LaRhGe2 (Cmcm), neutral Rh vacancy, 32-atom cell, from the pure elements by r2SCAN -> formation enthalpy 2.0 eV
Al$_4$Au$_3$Sr$_2$Sb (P$\bar{4}$m2, No. 115), neutral interstitial H, 30-atom supercell, referenced to the pure elements by PBEsol -> formation enthalpy 0.0 eV